Simulation summary

When an O atom (bonded to 1 In and 2 Ga; 2.76 Å from the defect) (the higher in shift of 2 such) at an O vacancy holding two H (charge +2; as one H on metal and a hydroxyl; the missing O was bonded to 2 In, 1 Ga and 1 Zn; nearest metals Ga at 1.7 Å, Zn at 2.0 Å, In at 2.6 Å, In at 2.9 Å and Ga at 3.1 Å) in amorphous InGaZnO4 of low density (5.53 g/cm³) is calculated with DFT-r2SCAN (remark: not checked against measurements; a learned potential made the glass; without the cell's charged background, about 0.2 eV higher per unit of positive charge; with the core hole its sign may differ), the initial-state O 1s binding-energy shift (relative to its element's mean in the defect-free film) is 0.72 eV and the initial-state O 1s binding-energy shift (relative to the same atom without the defect) is 0.24 eV.